We ran HSE06 hybrid DFT on N substituting for O near the SiO2/GaN interfaces on both polar faces (interface 1, GaN (0001) (Ga face)/amorphous SiO2, d = 2.3 Å into the SiO2, site bonded to 2 Si atoms) (remark: one site in one model; this method missed its lab check) and found that its isotropic hyperfine coupling constant A_iso of the 14N nucleus with the most spin density, charge state 0 is 24.4 MHz.
When interstitial Pt in wurtzite BeO (P63mc) is calculated with G0W0 from r2SCAN + r2SCAN relaxation energies (remark: a lower state may be missing; spin-orbit coupling matters here, and is left out; less sure for a partly filled d or f shell; the host's gap may be too narrow; not converged with the cell's size; not checked against measurements), the (0/+) level relative to the valence band maximum is 4.27 eV and the (2-/0) level relative to the valence band maximum is 7.65 eV.
When the band of the O-H stretch of hydrogen-bonded OH bonded to Si (one mode per cell) at the reacting site before the step Hf-O-H* + SiMe3(NMe2) → Hf-O-SiMe3* + HNMe2 (earlier: HfCl4 binds at O-H and loses Cl as HCl, then H2O replaces the grafted group's Cl with OH, releasing HCl (three times)) on hydroxylated (101) face of α-cristobalite SiO2 with 4.9 OH nm⁻² present as single silanols (1.6 nm² surface cell) is calculated with DFT (PBEsol) (remark: not checked against measurements; rough, from few k-points), the absolute IR intensity A per cell (E ∥ surface, both directions summed) is 1800 km/mol.
We ran r2SCAN+rVV10 on the etch step *InCl + HCl(g) → *InCl-Cl + H (on 1 O) (HCl splitting its H-Cl bond; once the site has reacted with 1 HCl) on adsorbate-free amorphous InGaZnO4 (site with one In having initial d(In–O) = 1.96, 2.01, 2.13, 2.22 Å, cell area 1.16 nm²) (remark: one patch of a glass that a learned potential made; the reference surface relaxed to a lower form; the saddle may be that of another motion; the site starts with other ligands than the equation's; charges from the smooth valence density) and found that its net atomic charge of the reacting In in the TS from Bader analysis is 1.84 e, its net atomic charge of the reacting O in the TS from Bader analysis is -1.17 e, its net atomic charge of the reacting Cl in the TS from Bader analysis is -0.28 e and its net atomic charge of the reacting H in the TS from Bader analysis is 0.34 e.
When an In atom (with a share of the trapped electrons; neighbours O at 2.18, 2.22, 2.24 and 2.45 Å; nearest metal Ga at 2.68 Å; 1.72 Å from the defect) at an O vacancy holding one H (charge -1; as H on metal; the missing O was bonded to 1 In and 2 Ga; nearest metals Ga at 1.6 Å, In at 1.7 Å, Ga at 2.1 Å, In at 3.5 Å and In at 3.6 Å) in amorphous 4:1:1 indium-gallium-zinc oxide is calculated with LAK ΔSCF on r2SCAN geometries (remark: not checked against measurements; a learned potential made the glass; it may ionize in a larger cell; metals trap two of the electrons, and in HSE06 such forms are almost never as stable as charge +1; without the cell's charged background, about 0.2 eV higher per unit of positive charge), the ΔBE(In 3d) relative to the In mean in the defect-free film is -0.30 eV.
We ran optB88-vdW//rev-vdW-DF2 on Ir(C2H4)2Cp adsorbed on Ir(211) precovered with 5.5 H per nm² (1.82 nm² cell) (remark: the same calculation in rev-vdW-DF2 missed its lab check on clean surfaces) and found that its formation energy (against Ir(C2H4)2Cp(g)) is -2.87 eV and its ΔΔE_ads vs. clean surface (positive = weaker binding) is 1.87 eV.
When an O atom (bonded to 3 Ga at 1.87 to 1.99 Å) in amorphous oxide of In and Ga in the atomic ratio 1:5 (melt-quench model no. 7, without defects) is calculated with r2SCAN with semicore states (remark: such values missed their lab check; a learned potential made the glass), the ¹⁷O quadrupolar coupling constant C_Q is 3.30 MHz.
When a carbon-on-arsenic substitution complexed with a hydrogen interstitial in cubic aluminum arsenide (q = 0, C3v) is calculated with HSE06 at r2SCAN's lattice, the length of the C–H bond at the defect center in a supercell of 64 lattice sites with single-k-point sampling is 1.118 Å.
We ran r2SCAN meta-GGA on Ga substituting for Si near the Si3N4/GaN interfaces on both polar faces (5.0 Å into the amorphous Si3N4 from interface 2, the N face, (000-1), of GaN against Si3N4, at a site bonded to 4 N) (remark: one site in one model; involves a charge at which the stack's own anions bond to each other; the same calculation in HSE06 missed its lab check) and found that its effective correlation energy U for defect charge q = 0 is 0.47 eV.
We ran optB88-vdW//rev-vdW-DF2 on the reaction Si2H6* → SiH3SiH2* + H* on Si-terminated tetragonal MoSi2(112) precovered with 1.8 C6H6 per nm² (1.65 nm² cell) (remark: the same calculation in rev-vdW-DF2 missed its lab check on clean surfaces' barriers; an adsorbed state may be short-lived; DFT didn't follow the whole path) and found that its activation barrier for the back reaction starting from separately adsorbed products is 1.17 eV.
We ran B3LYP-D4/C-PCM on the aqueous cleavage of the Ge-O bond of Ge(GeH3)2(OH)-OGeH3 (a cluster model of germanium's native oxide) by HCl (3 further explicit waters, etchant at 1 mol/L, its parts already together, associative path) (remark: this method missed its lab check) and found that its Gibbs free energy rise ΔG (25 °C, between the two barrier-defining points of ωB97M-V) is 11.3 kJ/mol.
We ran HSE06 ΔSCF on r2SCAN geometries on a calcium-on-gallium substitution complexed with a hafnium-on-gallium substitution in monoclinic gallium oxide (charge 0, on the Ga site with 6 O at 1.94 to 2.07 Å, atom: O with 2 Ga at 1.86 to 2.02 Å, 1 Hf at 2.09 Å and 1 Ca at 2.35 Å, 2.1 Å from the defect) (remark: such values missed their lab check) and found that its O 1s core-level shift relative to the same site in the perfect crystal is -0.06 eV and its O 1s core-level shift with respect to the site-averaged pristine bulk value is 0.04 eV.
We ran DD-r2SCAN on a lanthanum-on-hafnium substitution complexed with a copper interstitial in monoclinic hafnium oxide (P21/c) (total magnetic moment 1 μB for q = +1 and 0 μB for q = 0) (remark: one vibration describes it poorly; the host also self-traps holes; from an extrapolated curve; such barriers missed their lab check, and real ones can be far lower) and found that its classical hole trapping barrier from configuration-coordinate potential energy curves, defect charge 0 before capture is 0.64 eV.
We ran ωB97X-D3(BJ) on the transition state of the gas-phase protolysis Si(CH3)3(N(CH3)2) + CH3C(O)OH → Si(CH3)2(N(CH3)2)(OC(CH3)(O)) + CH4 (singlet path) and found that its d(Si–C) of the breaking bond is 2.15 Å, its Mayer bond order of the breaking Si–C bond is 0.62, its d(H–O) of the breaking bond is 1.32 Å, its Mayer bond order of the breaking H–O bond is 0.38, its distance between the Si and O atoms of the bond being made is 2.16 Å and its Mayer bond order of the forming Si-O bond is 0.46.
We ran harmonic transition-state theory on RPBE//rev-vdW-DF2 on the reaction AlH2(Me-amd)* → AlH2* + Me-amd* on Al/Cu-terminated η2-CuAl(001) (axes b < c < a) (Me-amd: N,N'-dimethylacetamidinate) and found that its log₁₀ of the forward rate constant k_f (s⁻¹) at 200 °C is 13.0, its log₁₀ of the forward rate constant k_f (s⁻¹) at 300 °C is 13.1, its log₁₀ of the forward rate constant k_f (s⁻¹) at 400 °C is 13.1, its log10(k_rev/s⁻¹) at 300 °C, per site at unit coverages is 7.5 and its log10 γ at 300 °C, γ = reaction probability per gas-surface collision is -1.7.
We ran r2SCAN ΔSCF on r2SCAN+rVV10 geometries on a surface O atom (bonded to H and 3 In; 0.8 Å below the adsorbate-free surface's top heavy atom) beside reacted acetic acid (split into C2H3O2 (on In) and H (on O)) on hydroxylated bixbyite In2O3(111) surface with 3.4 bridging OH groups per nm² (adsorbed at a surface density of 0.56 × 10¹⁴ per cm²) (remark: other products may be lower) and found that its binding energy E_b of the oxygen 1s level with respect to the vacuum level of the surface without adsorbates (calibrated to one measured line) is 536.58 eV, its E_B(O 1s) − E_B(substrate O 1s) is 2.71 eV, its initial-state contribution to the O 1s core-level shift relative to the substrate peak is 1.70 eV and its relaxation contribution to the O 1s chemical shift with respect to the substrate peak is 1.01 eV.